{"compound": "gas-phase reaction Al(iPr-amd)3 + H2O → Al(OH)(iPr-amd)2 + HiPr-amd", "system": "iPr-amd: N,N'-diisopropylacetamidinato", "method": "transition-state theory on PBE0-D3(BJ)", "remark": "not checked against measurements; the barrier from the reactants' complex may be much higher", "log10(k′/s⁻¹), with k′ the pseudo-first-order rate constant at 100 Pa co-reactant and 300 °C": -2.2, "log10(k′/s⁻¹), with k′ the pseudo-first-order rate constant at 100 Pa co-reactant and 400 °C": -1.6}